[HSE06] monoclinic zirconia, germanium–nitrogen complex (Ge_Zr–N_O), most favourable atomic arrangement for each defect charge (remark: not checked against measurements): lowest eigenvalue of the elastic dipole tensor in charge state +3, with the Fermi level at the VBM (positive for lattice expansion) = -0.7 eV, median eigenvalue of P_ij for q = +3 and E_F = E_v (positive = lattice expansion) = 4.2 eV, highest elastic dipole principal value for the defect with charge +3, Fermi level at the top of the valence band (expansion positive) = 7.8 eV
[r²SCAN+rVV10] clean GaN(10-10) surface, etch step *GaBr + HBr(g) → *GaBr-Br + H (on 1 N), where Br is shared with Ga (HBr splitting its H-Br bond; once the site has reacted with 1 HBr), 0.99 nm² slab model (remark: not checked against measurements; other bonds change too; the product isn't quite the equation's): E_rxn (product minus isolated reactants) = -2.76 eV
[r²SCAN+rVV10] Br/Ru(10-10) with 17.4 Br atoms nm⁻² adsorbed on the originally clean surface, A = 0.92 nm² per surface cell (remark: a lower structure may exist; a rebuilt layer, which a real surface needn't reach; its electronic state is in doubt; r2SCAN+rVV10's magnetism here may be an artefact; this method missed its lab check on level shifts): vacuum level relative to the Fermi level = 6.25 eV, Δφ vs. the unmodified surface = 1.39 eV
[HSE06] polar orthorhombic hafnium oxide [Pca2₁], carbon–strontium complex (C_O–Sr_Hf), most favourable atomic arrangement for each defect charge (remark: not checked against measurements): relaxation volume in charge state 0 = 14.1 Å3, strain derivative of the formation energy in charge state 0 under tensile biaxial strain in the (001) plane = -162 meV/%, strain coefficient of the formation energy for uniaxial stress along [100], tension positive, charge state q = 0 = -38 meV/%
[PBEsol] rocksalt MgO with 2 Nb_Mg and 6 Li_Mg per 16 f.u., lowest arrangement found, stress-free, space group Fmmm, pseudocubic axes a ≤ b ≤ c, single domain at 0 K and fixed strain (remark: the same calculation in r2SCAN+rVV10 missed its lab check; r2SCAN+rVV10 misses the rise in permittivity seen in real (Be,Mg)O films): Tr(ε_static)/3 = 15.8, ε_a(0) = 14.7, total (electronic + ionic) dielectric constant along b = 16.3, static dielectric tensor component ε_cc = 16.3
[PBEsol ΔSCF on r²SCAN+rVV10 geometries] (111) facet of Y₂O₃ in the bixbyite structure, hydroxylated to 3.1 bridging OH per nm², C atom (in CH3O3S; bonded to 3 H and S) of the adsorbed product of the step OH* + MeSO3H → O3SMe* + H2O, adsorbed at a surface density of 0.52 × 10¹⁴ per cm² (remark: not checked against measurements; the product may have lower forms): C 1s core-level shift (CLS) referenced to C with 3 H and one S as bonded neighbors in the free methanesulfonic acid molecule = -1.37 eV
[r²SCAN+rVV10] shorted metal-ferroelectric-metal structure of Pca2_1 ZrO₂(001) with Ti-terminated TiN(111) as top and bottom electrodes, 8 cation planes thick, rock-salt TiN strained to fit the film, abrupt single-domain model, polarization counted from cubic fluorite, with 1/2 H added for each outermost cation at its top interface, polarized away from the top interface, planes counted from the interface that the polarization points away from (remark: not checked against measurements): layer-resolved density of states at E_F for cation layer 7 = 0.12 per eV per cation, layer-resolved density of states at E_F for cation layer 8 = 0.34 per eV per cation
[one-shot HSE06 on r²SCAN+rVV10 orbitals and geometries] freestanding Hf₀.₅Zr₀.₅O₂ membrane with (101) faces and 8 cation layers, derived from the polar oIII polymorph (Pca2_1), polarization parallel to c, Hf and Zr on alternate planes, 1 × (O²⁻ added at the polarization's positive face and O²⁻ taken off at its negative face) per 37 Å² cell (remark: not checked against measurements; includes the effect of the field from its faces' net charge; the bare film is only metastable; it may have no barrier to the lower form; only metastable): total-energy difference from the pristine slab per charge pair introduced at the surfaces (negative = stabilizing) = 0.860 eV
[rev-vdW-DF2] bare Ti(0001), ordered monolayer of the carboxylic acid C5H10O2 (R-COOH → RCOO* + ½ H2, R = butyl), 4.49 molecules per nm², 1 per cell (remark: r2SCAN+rVV10's magnetism here may be an artefact; a carboxylate has bent over, and binds through its carbon too; without spin, though the layer may be magnetic): number of gauche defects in the tails = 0 per cell, average number of bonds to the surface = 9 per molecule, average O(molecule)–Ti(surface) bond distance = 2.12 Å, average C(molecule)–Ti(surface) bond distance = 2.39 Å
[r²SCAN+rVV10] Ge(100)-2×1 surface saturated with H–Ge–Ge–OH dimers, all oriented the same way within a row, surface Ge atom (bonded to O and Ge, and to 2 O of the adsorbate; 1.2 Å below the adsorbate-free surface's top heavy atom) beside reacted O3 (split into O (on Ge) and O2 (on Ge)), adsorbed at a surface density of 0.78 × 10¹⁴ per cm² (remark: other products may be lower): Ge–O bond length = 1.79 Å, d(Ge–Ge) = 2.39 Å, length of the shortest germanium–oxygen bond to the adsorbate = 1.75 Å, max. Ge-O bond length (substrate-adsorbate) = 1.81 Å
[ωB97M-V//r²SCAN+rVV10] α-Al₂O₃(0001), hydroxylated, 15.3 bridging OH groups/nm², reaction O-AlMe(OiPr)* + O3 → O-AlMe(OCMe2-OOOH)* (oxidant's insertion; following O-H* + AlMe2(OiPr) → O-AlMe(OiPr)* + CH4; the grafted Al is bonded to one O and one OH of the surface), lateral cell area of 1.37 nm² (remark: not checked against measurements; a barrierless path may exist; a higher saddle may lie on the way; a lower path may exist; a spin crossing wasn't calculated; an electron probably moves on adsorption; its electronic state is in doubt; one determinant describes ozone poorly; the surface has already gained unpaired spins): E_a from the adsorbed state = 1.29 eV
[RPBE on r²SCAN geometries] Li on W's site in amorphous W36Si14N50, mean over sites (remark: not checked against measurements; a learned potential made the glass; the glass settled further at some sites; sites were chosen for an easy hop of the host's atom): barrier to jump into a neighbouring W vacancy = 0.30 eV
[TASK on r²SCAN geometries] Na-doped CdTe (F-43m, 4.5×10²⁰ cm⁻³, 3.12% of Cd sites substituted), ordered neutral dopants, r2SCAN+rVV10 lattice parameters of the pristine host, spin-orbit coupling neglected (remark: not checked against measurements): rms hole–impurity matrix element times supercell volume at momentum transfer 0.48 Å⁻¹, 0.18 eV from the band edge = 42 eV Å³
[r²SCAN+rVV10 + transition-state theory with a kT/h prefactor] three-coordinated Si defect (2 × N, 1 × O neighbors) near the interface of Si(001) with Si₄O₅N₂, 1.9 Å into the amorphous Si4O5N2 from interface 1, total charge 0, reaction: Si• + H2S → Si-SH + H (remark: one path at one site in one model; not checked against measurements): log₁₀ of the forward reaction rate (s⁻¹) including zero-point energy at 125 °C = 7.8, log₁₀ of the forward reaction rate (s⁻¹) including zero-point energy at 400 °C = 10.1
[r²SCAN] 4H-silicon carbide [P6₃mc], aluminum substituting for carbon, h configuration on the C sublattice, M(q = +1) = 2 μ_B, M(q = 0) = 1 μ_B (remark: the same atoms are lower as another defect; the spin is unsure; this method missed its lab check): (+/0) charge transition level above the VBM = 1.00 eV, (+/0) charge transition level below the CBM = 1.61 eV
[r²SCAN] amorphous oxide with a metal composition of In:Ga:Zn = 1:3:2, Zn atom (bonded to 4 O; 3.97 Å from the defect) at interstitial H (charge -1; as H on metal; nearest metals In at 1.8 Å, In at 2.3 Å, Ga at 2.4 Å, Ga at 2.7 Å and Ga at 3.1 Å) (remark: such values missed their lab check; a learned potential made the glass; usually not the lowest form at this charge; includes a lasting rearrangement of the glass): ⁶⁷Zn quadrupole coupling constant (C_Q) = 22.0 MHz, EFG asymmetry parameter η = 0.50
[r²SCAN] La at the Σ5 (210)[001] symmetric tilt grain boundary in bcc Mo, one solute atom per 0.89 nm² (remark: not checked against measurements): segregation energy to the free surface, referenced to a substitutional solute in bulk Mo, without solute migration to another surface site after cleavage (negative favours segregation) = -4.05 eV
[ωB97M-V//ωB97X-D3(BJ)] gas-phase formation of Hf(CH₃)Cl₃ and Ga(CH₃)₂Cl from HfCl₄ and Ga(CH₃)₃ via ligand exchange (remark: not checked against measurements): ΔH_rxn at 298 K = 33.0 kJ/mol, reaction Gibbs energy Δ_rG at 100 °C and 1 bar = 25.9 kJ/mol, reaction Gibbs energy Δ_rG at 200 °C and 1 bar = 23.5 kJ/mol, reaction Gibbs energy Δ_rG at 300 °C and 1 bar = 21.1 kJ/mol, reaction Gibbs energy Δ_rG at 400 °C and 1 bar = 18.5 kJ/mol
[r²SCAN-D4//ωB97X-D3(BJ)] the gas-phase dissociation VCl3(OtBu) → VCl3 + OtBu (remark: not checked against measurements): 0 K bond dissociation energy = 3.67 eV
[r²SCAN] amorphous oxide with a metal composition of In:Ga:Zn = 3:1:1, In atom (bonded to 6 O; 3.61 Å from the defect) at an O vacancy (charge +2; the missing O was bonded to 4 In; nearest metals In at 2.2 Å, In at 2.6 Å, In at 2.7 Å, In at 3.1 Å and In at 3.6 Å) (remark: not checked against measurements; a learned potential made the glass; without the cell's charged background, about 0.2 eV higher per unit of positive charge; with the core hole its sign may differ): In 1s XPS binding energy shift (initial-state approximation) referenced to the mean of all In sites in the defect-free film = 0.23 eV, initial-state ΔBE(In 1s) vs. the same atom without the defect = 0.18 eV
[HSE06 on r²SCAN geometries] amorphous oxide with a metal composition of In:Ga:Zn = 10:1:1, Ga atom (neighbours O at 1.85, 1.89 and 1.92 Å; H at 1.56 Å; nearest metal In at 3.05 Å; 1.56 Å from the defect) at an O vacancy holding one H (charge 0; as H on metal; the missing O was bonded to 2 In and 1 Ga; nearest metals In at 2.1 Å, Ga at 2.2 Å, In at 2.4 Å, Zn at 3.8 Å and In at 3.9 Å) (remark: a learned potential made the glass; it may ionize in a larger cell; this form is never the stable one in HSE06): spin-up minus spin-down s-electron count in the atomic PAW sphere = 0.005 electrons, p-projected spin density integrated over the atomic PAW sphere = 0.007 electrons, d-orbital spin population in the atom's PAW sphere = 0.003 electrons
[PBEsol ΔSCF on r²SCAN+rVV10 geometries] a-InGaZnO₄ functionalized with OH at 6.9 groups/nm², surface O atom (bonded to 2 Ga and In, and to In of the adsorbate; 2.7 Å below the adsorbate-free surface's top heavy atom) beside the adsorbed product of the step O-InCl2* + H2O → O-InCl(OH)* + HCl (earlier: InCl3 monomer binds at O-H and loses Cl as HCl), adsorbed at a surface density of 0.86 × 10¹⁴ per cm² (remark: its lab check passed, but had no case like this; one small patch, and a learned potential made the glass; the surface is metastable, as it has a lower form; the product may have lower forms): O 1s binding energy (referenced to the vacuum level of the adsorbate-free surface, calibrated to one measured line) = 535.33 eV, O 1s core-level shift with respect to the substrate line = 0.68 eV
[PBEsol on r²SCAN geometries] titanium trialuminide [I4/mmm], chromium diffusion via vacancies, Cr_Al + V_Al start, lowest-energy pair with Cr on the Ti site, rich limits from the elemental phases or spontaneous vacancy formation, competing phases ignored (remark: the same calculation in r2SCAN missed its lab check; an upper bound; diffusion in real samples may be far faster): Q with thermal equilibrium vacancies (Ti-rich limit) = 2.70 eV, Q with thermal equilibrium vacancies (Al-rich limit) = 3.24 eV
[r²SCAN+rVV10] α-cristobalite SiO2(101) with 4.9 single silanols per nm², band of the O-H stretch of hydrogen-bonded OH bonded to Si (the higher in wavenumber of 2 such; one mode per cell) at the reacting site after the step Hf-O-H* + ZnEt2 → Hf-O-ZnEt* + C2H6 (earlier: HfCl4 binds at O-H and loses Cl as HCl, then H2O replaces the grafted group's Cl with OH, releasing HCl (three times)), 1.6 nm² cell (remark: such values missed their lab check in r2SCAN+rVV10; the product may have lower forms; rough for a hydrogen-bonded group): Morse estimate of the anharmonic vibrational wave number = 3256 cm^-1
[r²SCAN+rVV10] silicon (100) surface in the 2×1 reconstruction with one hydrogen atom at each end of every dimer, etch step (*Si)2(*SiH)SiH + HCl(g) → (*Si)(*SiH)SiHCl + *SiH (HCl breaking the Si-Si back bond; doped with P; P in place of a subsurface Si, two bonds from the site), 1.18 nm² slab model (remark: a state is metallic, and so sensitive to the k-mesh): zero-point energy correction to the adsorption energy prior to reaction = 0.03 eV
[r²SCAN] amorphous In-Ga-O with In:Ga = 1:1, O atom (bonded to 3 In; 3.36 Å from the defect) at interstitial H (charge +1; as a hydroxyl; nearest metals Ga at 2.4 Å, Ga at 2.7 Å, In at 2.8 Å, In at 2.8 Å and In at 2.8 Å) (remark: not checked against measurements; a learned potential made the glass; without the cell's charged background, about 0.2 eV higher per unit of positive charge; with the core hole its sign may differ): O 1s XPS binding energy shift (initial-state approximation) referenced to the mean of all O sites in the defect-free film = -0.13 eV, initial-state ΔBE(O 1s) vs. the same atom without the defect = 0.32 eV
[PBE0-D3(BJ)//ωB97X-D3(BJ)] gas-phase dissociative electron attachment e⁻ + Nb(O)H(OiPr)2 → NbO(OiPr)2⁻ + H (remark: not checked against measurements): reaction threshold energy from thermochemistry at 0 K = 2.31 eV
[PBEsol] CoFe [Pm-3m], in tension along [111], other stresses relaxed: true stress at 15% tensile strain = 27.4 GPa, true stress at 17.5% tensile strain = 28.9 GPa
[PBEsol ΔSCF on r²SCAN+rVV10 geometries] pristine tantalum (110) substrate, O atom (bonded to H and C, and to 2 Ta of the surface) of intact adsorbed hexafluoroacetylacetone (enol), adsorbed at a surface density of 0.81 × 10¹⁴ per cm² (remark: not checked against measurements): core-level O 1s binding-energy shift (relative to O bonded to H and C in gaseous Hhfac, after adding the adsorbate-free surface's work function) = -1.25 eV
[DD-PBE0 on r²SCAN geometries] an extra Co atom in amorphous Na2Si2O5, Fermi level at mid-gap (remark: not checked against measurements; a learned potential made the glass): thermodynamically stable charge state = 2 e
[r²SCAN+rVV10] amorphous Si3N4 with 4.3 NH2 and 4.3 NH per nm², etch step (*N)SiF3 + H2O(g) → *NH + SiF3(OH)(g) (H2O breaking the last Si-N back bond; once the site has reacted with 2 HF), at the Si that starts bonded to F at 1.57, F at 1.58, F at 1.59 and N at 1.68 Å, whose 1.68 Å bond breaks, 1.16 nm² cell (remark: its edge-sharing tetrahedra may be unusually reactive; one patch of a glass that a learned potential made; one site of one small amorphous model; the reference surface relaxed to a lower form; the surface is metastable, as it has a lower form): ZPVE term in ΔE_r (sep. reactants → sep. products) = 0.05 eV
[LAK on r²SCAN geometries] Ga₂O₃ in the amorphous phase, Ga atom (bonded to 5 O; 3.94 Å from the defect) at an O vacancy holding two H (charge +2; as one H on metal and a hydroxyl; the missing O was bonded to 3 Ga; nearest metals Ga at 1.9 Å, Ga at 2.3 Å, Ga at 2.5 Å, Ga at 2.7 Å and Ga at 2.9 Å) (remark: such values missed their lab check; a learned potential made the glass): ⁷¹Ga quadrupolar coupling constant C_Q = -7.4 MHz